Task: estimate the B2GP-PLYP-D3(BJ)//ωB97X-D3(BJ) result for the gas-phase dissociation MoCl2Br3 → MoClBr3 + Cl (remark: not checked against measurements).
Answer: dissociation energy at 0 K 2.04 eV

Task: estimate the B2GP-PLYP-D3(BJ)//ωB97X-D3(BJ) result for the gas-phase dissociation Rh(thd)(CO) → Rh(CO) + thd (thd: 2,2,6,6-tetramethyl-3,5-heptanedionato) (remark: not checked against measurements).
Answer: dissociation energy at 0 K 3.61 eV